anatase TiO2 (space group I41/amd), Al on Ti's site next to a vacancy of O, charge +2, spin 1/2, about C1 symmetry, nucleus: O with 3 Ti at 1.90 to 2.03 Å, 2.7 Å from the atom with the most spin by PBEsol on HSE06 geometries (remark: the defect's images may have set the spin's place; the sign means little, as η is near 1) → quadrupolar coupling constant χ of oxygen-17 -1.11 MHz
In-Ga-Zn oxide (amorphous, 5:1:6 metal atomic ratio), Zn atom (bonded to 5 O; to 4 O without the defect; 3.27 Å from the defect) at interstitial H (charge -1; as a hydroxyl; nearest metals Zn at 2.4 Å, Zn at 2.5 Å, In at 2.5 Å, Zn at 2.5 Å and In at 2.9 Å) by DFT-r2SCAN (remark: not checked against measurements; a learned potential made the glass; metals trap two of the electrons, and in HSE06 such forms are almost never as stable as charge +1; includes a lasting rearrangement of the glass; without the cell's charged background, about 0.2 eV higher per unit of positive charge; with the core hole its sign may differ) → initial-state zinc 1s core-electron binding energy minus its mean value in the film without defects -0.25 eV, initial-state Zn 1s core-level binding energy shift relative to the same atom in the defect-free structure -0.33 eV
gaseous FeBr2(CO)⁺, cation of: dibromo(carbonyl)iron by ωB97M-V//ωB97X-D3(BJ) → spin multiplicity of the ground state 6
In-Ga-Zn oxide (amorphous, 2:3:1 metal atomic ratio), O atom (bonded to 1 In and 2 Ga at 1.81 to 2.19 Å), sample 1, generated by quenching, no defect introduced by r²SCAN with semicore states (remark: such values missed their lab check; a learned potential made the glass) → NQCC C_Q for ¹⁷O 5.63 MHz
amorphous InGaZnO<sub>4</sub> with a low mass density of 5.24 g cm⁻³, O atom (bonded to 3 In; 3.49 Å from the defect) at an O vacancy (charge +2; the missing O was bonded to 3 In and 1 Zn; nearest metals In at 2.4 Å, In at 2.6 Å, Zn at 2.8 Å, In at 3.2 Å and Zn at 3.3 Å) by DFT-r2SCAN (remark: such values missed their lab check; a learned potential made the glass; includes a lasting rearrangement of the glass) → NQCC C_Q for ¹⁷O 5.97 MHz, η<sub>Q</sub> 0.43
TiSi<sub>2</sub>(001) (Strukturbericht C54, clean surface), N atom (in C2H6NSn; bonded to 2 C and Sn) of reacted Sn(NMe2)4 (split into C2H6NSn (on Si and Ti), 2 × C2H6N (on Ti) and C2H6N (on Si)), adsorbed at a surface density of 0.64 × 10¹⁴ per cm² by r²SCAN+rVV10 (remark: the thin slab distorts; the surface is metastable, as it has a lower form; other products may be lower) → length of the shortest nitrogen–carbon bond 1.42 angstrom, maximum N–C bond length 1.45 angstrom, interatomic distance between bonded N and Sn atoms 2.14 angstrom, vertical distance above the highest heavy atom of the adsorbate-free surface 3.2 angstrom
hydrogen-passivated Si(111) surface with one H per outermost Si atom, C atom (in C9H24HfN3; bonded to 3 H and N; one of 3 alike) of the adsorbed product of the step Si-H* + Hf(NEtMe)4 → Si-Hf(NEtMe)3* + HNEtMe, adsorbed at a surface density of 0.87 × 10¹⁴ per cm² by r²SCAN+rVV10 (remark: the product may have lower forms) → interatomic distance between bonded C and H atoms 1.10 angstrom, interatomic distance between bonded C and N atoms 1.45 angstrom, vertical distance above the highest heavy atom of the adsorbate-free surface 3.6 angstrom
BN (space group F-43m, #216), O<sub>N</sub>–V<sub>N</sub> complex, lowest-energy structure taken separately for each charge by DFT-HSE06 (remark: not checked against measurements) → relaxation volume in charge state 0 -1.0 Å³, minimum dE_f/dε over defect orientations for biaxial tensile strain in the (001) plane, charge state 0 5 meV/%, max. slope of formation energy vs. (001) biaxial tensile strain across orientational variants of the defect, charge 0 104 meV/%, lowest slope of formation energy vs. tensile strain among defect orientations, uniaxial stress along [110], charge 0 -158 meV/%, strain sensitivity of the defect formation energy under [110] uniaxial tensile stress, signed maximum over orientations (q = 0) 163 meV/%
bare (10-10)-oriented AlN surface, ordered monolayer of the thiol C8H18S (R-SH → RS* + H*, R = octyl, H* on a surface anion), 1-molecule cell, 3.24 molecules/nm² by rev-vdW-DF2 (remark: this kind of calculation missed its lab check; such changes were mostly too negative) → Φ<sub>coated</sub> − Φ<sub>uncoated</sub> (step in E<sub>vac</sub> at zero band bending) -0.90 eV
SiMe3(NMe2) adsorbed on bare In0.5Ga0.5As(110), molecular adsorption, coverage 0.69 nm⁻² by HSE06-D3//r²SCAN+rVV10 (remark: the same calculation in r2SCAN+rVV10 missed its lab check; the alloy is an ordered stand-in) → electronic adsorption energy ΔE<sub>ads</sub>, exothermic negative -1.26 eV
exit-channel complex of the gas-phase Al(CH<sub>3</sub>)<sub>3</sub> + Si(OCH<sub>3</sub>)(OSiH<sub>3</sub>)<sub>3</sub> → Al(CH<sub>3</sub>O)(CH<sub>3</sub>)<sub>2</sub> + Si(CH<sub>3</sub>)(OSiH<sub>3</sub>)<sub>3</sub> reaction, singlet; second reactant: a molecular model of a methoxy group; surface modeled: silica by PW6B95-D3(BJ)//ωB97X-D3(BJ) (remark: not checked against measurements) → relative enthalpy ΔH at 298 K (isolated reactants taken as zero) -123.5 kJ/mol
reaction [Ni(H<sub>2</sub>O)<sub>6</sub>]²⁺ + C<sub>6</sub>H<sub>5</sub>O<sub>7</sub>³⁻ ⇌ [Ni(C<sub>6</sub>H<sub>5</sub>O<sub>7</sub>)(H<sub>2</sub>O)<sub>3</sub>]⁻ + 3 H<sub>2</sub>O in aqueous solution, ligand, in any protonation state: citrate by PBE0-D3(BJ)/SMD//B3LYP-D4 with 12 explicit outer waters (remark: the same calculation in ωB97M-V/SMD missed its lab check; the method's mean absolute error on like measurements is 2.2 log units) → log K for binding at 25 °C 15.2